DFT results

[r2SCAN] Ti₄O₃N₂ (P4/nmm, no. 129): formation energy from the elements = -2.62 eV/atom
[r2SCAN] YMo₄Fe₈ (I4/mmm, no. 139): formation energy from the elements = 0.07 eV/atom
[r2SCAN] K₃SrF₅ (Cm, no. 8): formation energy from the elements = -3.28 eV/atom
[r2SCAN+U] Zn₂Ti₂O₅ (P3̄m1, no. 164): formation energy from the elements = -2.47 eV/atom
[r2SCAN] ReFeNi₂ (Pmmn, no. 59): formation energy from the elements = 0.07 eV/atom
[HSE06] LiSn₂N₃ (Cmc2₁, no. 36): formation energy from the elements = 0.00 eV/atom
[r2SCAN] HoFeC₂ (Cc, no. 9): formation energy from the elements = -0.31 eV/atom
[r2SCAN+rVV10] SnGe₂O₅ (P3̄, no. 147): formation energy from the elements = -1.77 eV/atom
[r2SCAN+U] NiIr₂O₅ (Cc, no. 9): formation energy from the elements = -0.95 eV/atom
[r2SCAN] Rh(BF₄)F₂ (C2/m, no. 12): formation energy from the elements = -2.37 eV/atom
[r2SCAN] Al₄Ge₃ (P4̄m2, no. 115), no spin: formation energy from the elements = 0.05 eV/atom
[r2SCAN+rVV10] BiGa₃O₆ (Pbcm, no. 57): formation energy from the elements = -1.94 eV/atom
[r2SCAN+rVV10] LiInI₄ (P2₁/c, no. 14): formation energy from the elements = -0.86 eV/atom
[r2SCAN] TiTaFe₄SnGe (P4/mmm, no. 123): formation energy from the elements = -0.11 eV/atom
[r2SCAN] Sr₂YF₇ (P2₁/c, no. 14): formation energy from the elements = -4.33 eV/atom
[r2SCAN] Ag2Zn3O4 (Pna21): formation energy from the elements = -1.10 eV/atom
[r2SCAN+rVV10] Zn₂OSe (P2₁/c, no. 14): formation energy from the elements = -1.18 eV/atom
[r2SCAN] Sr₃RhO₅ (P2₁/m, no. 11): formation energy from the elements = -2.33 eV/atom
[r2SCAN] Mg₅B₄ (Pmmm, no. 47), no spin: formation energy from the elements = -0.10 eV/atom
[r2SCAN] MgAl2SnO6 (Pna21): formation energy from the elements = -2.77 eV/atom
[r2SCAN] Ga₅RuO₄ (C2/m, no. 12): formation energy from the elements = -1.45 eV/atom
[r2SCAN+rVV10] YC (Pbam): formation energy from the elements = -0.47 eV/atom
[r2SCAN+rVV10] Ag6Au2Te3S (R32): formation energy from the elements = -0.08 eV/atom
[r2SCAN+rVV10] YBiIrSe₅ (Pmc2₁, no. 26): formation energy from the elements = -0.87 eV/atom